Formula & Space group & System & Method & Remark & γ_surf [J/m²] \\
\hline
Ta2VO6 (100) & No. 136 & - & r²SCAN & - & 1.42 \\
GdTaO4 & P2/c & (11-1) surface & r²SCAN & - & 0.92 \\
Tb6Ni2Hg & Immm & (110) surface, no spin & r²SCAN & - & 1.03 \\
AgGaTeSe (221) & No. 9 & - & r2SCAN+rVV10 & - & 0.46 \\
AlB2 (0001) & No. 191 & - & r2SCAN+rVV10 & - & 1.29 \\
LaHg2 (0001) & No. 191 & - & r2SCAN+rVV10 & - & 1.11 \\
NaCu2PSe4 (001) & No. 121 & - & r²SCAN & - & 0.30 \\
Fe10GaB3 (111) & No. 225 & - & r²SCAN & - & 2.27 \\
TiSnO4 & I41md & (100) surface & r2SCAN+rVV10 & - & 1.06 \\
CaZnBi2 & I4/mmm & (101) surface & r²SCAN & perhaps lowered by a distortion & 0.40 \\
YPd3Se4 (100) & No. 223 & - & r²SCAN & - & 0.72 \\
La5B2N6 (311) & No. 12 & - & r²SCAN & - & 0.98 \\
DyTiFe5Co6 (011) & No. 44 & - & r²SCAN & - & 2.17 \\
Zr2Co3Ge4 (101) & No. 64 & - & r²SCAN & - & 1.40 \\
orthorhombic BaVS3 (010) & No. 36 & - & r²SCAN & - & 0.35 \\
La6IrO12 (0001) & No. 148 & - & r²SCAN & - & 0.72 \\
Hf2IrGe (111) & No. 11 & - & r²SCAN & - & 1.54 \\
Cd2MnSnO6 (0001) & No. 146 & - & r²SCAN & - & 0.73 \\
MnFe3Si4 (21-31) & No. 146 & - & r²SCAN & - & 2.14 \\
RbCeTe2 (0001) & No. 166 & - & r2SCAN+rVV10 & - & 0.54 \\
MnFe5Al6 (132) & No. 65 & - & r²SCAN & - & 1.67 \\
Y4C2F (101) & No. 74 & - & r²SCAN & - & 1.21 \\
Cr8O21 & P-1 & (012) surface & r2SCAN+U & - & 0.23 \\
ordered Cd0.5Zn1.5AuGaS4 (011) & No. 1 & - & r²SCAN & - & 0.24 \\
Sr2Pd4As3 (001) & No. 119 & - & r²SCAN & - & 0.90 \\
ZnAuGaSe3 (110) & No. 8 & - & r2SCAN+rVV10 & perhaps lowered by a distortion & 0.39 \\
Nb3Se4 & P63/m & (11-20) surface & r²SCAN & - & 0.73 \\
MgCd2Se3 (010) & No. 44 & - & r2SCAN+rVV10 & - & 0.49 \\
Ga2GeS (102) & No. 122 & - & r2SCAN+rVV10 & - & 0.85 \\
MgHg2Se3 (132) & No. 44 & - & r²SCAN & - & 0.30 \\
Y3Au3Sb4 (111) & No. 220 & - & r²SCAN & may be polar & 0.97 \\
Ni8Ir3 (113) & No. 12 & - & r²SCAN & - & 2.12 \\